Calculated properties

At the r²SCAN level, KHg2Cl5 [Immm] shows a computed bandgap energy of 1.6 eV.

According to r²SCAN, rhombohedral Zn₄HgTe₅ [#160] (under uniaxial strain of -1% in the [0001] direction) has a V/N of 30 A^3/atom.

According to PBEsol, tetragonal AlInCo₂Ir₂Hf₂ [#115] has a density of electronic states g(E) within roughly 0.2 eV on either side of the Fermi level of 0.390 states/eV per atom, a spin polarisation near the Fermi level of 50.54 %, a maximum local spin moment of 0.924 μB, a magnetocrystalline anisotropy K per atom (K > 0 for an easy axis) of -0.037 meV per atom, a MAE per unit volume (positive for easy-axis anisotropy) of -0.390 MJ/m³ and a mL (most magnetic element) of 0.026 μB.

At the EAM (force field) level, monoclinic Ni₄PdCo [#12] (under uniaxial strain of +1.5% in the [100] direction) shows an energy relative to the unstrained structure of 0.845 meV per atom and a uniaxial tensile stress (negative in compression) of 1.568 GPa.

According to rev-vdW-DF2, trigonal TiMo₂Se₆ [#162] (lattice parameters set to Zr₂TiSe₆ values) has a net magnetic moment μ of 0.0 μ_B/atom.

At the PBEsol level, Sc3RuIr2Al3 [P-62m] (-3.6% uniaxial strain along [0001]) shows a density of electronic states g(E) within roughly 0.2 eV on either side of the Fermi level of 0.774 states/eV per atom, an energy relative to the unstrained structure of 8.323 meV per atom and a uniaxial tensile stress (negative in compression) of -4.835 GPa.

According to HSE06, trigonal Cd₂Cu₂Ca₃P₄ [#164] has a computed bandgap energy of 1.0 eV.

At the HSEsol level, orthorhombic ReRb₃O₄ [#44] (lattice parameters set to Cs₃ReO₄ values) shows a computed smallest direct gap of 3.000 eV.

At the HISS level, SrNi2Ga2 [Fddd] shows a computed bandgap energy of 0.0 eV.

At the rev-vdW-DF2 level, Ti4PtS10 [C2/m] (+1% biaxial strain in the (001) plane) shows a V/N of 19 A^3/atom.

According to r²SCAN, orthorhombic Bi₂AgAu₂Ni₃ [#38] has a density of electronic states g(E) within roughly 0.2 eV on either side of the Fermi level of 0.539 states/eV per atom.

According to r²SCAN, rhombohedral Hg₆BeTe₇ [#146] (remark: doubtful: so small a gap may close between the k-points) has a computed bandgap energy of 0.0 eV.

According to TM, rhombohedral CS₁₄ [#166] (at 0.5 gigapascals) has a computed bandgap energy of 2.6 eV.

According to HSE06, tetragonal MnNa₂SiSe₄ [#81] (+1% (100) biaxial strain, out-of-plane dimension fixed) has a computed smallest direct gap of 2.942 eV and a maximum local spin moment of 4.429 μB.

According to MS-PBEl, TiMn2Pt [P4/mmm] (spins up-down-up-down) has a density of electronic states g(E) within roughly 0.4 eV on either side of the Fermi level of 1.307 states/eV per atom and a maximum local spin moment of 3.093 μB.

According to PET-OMat-S (machine-learned potential), monoclinic Y₅S₆ [#12] (shear strain of +2.25% between the [010] and [001] directions) has an energy relative to the unstrained structure of 1.578 meV per atom and a shear stress τ of 0.987 GPa.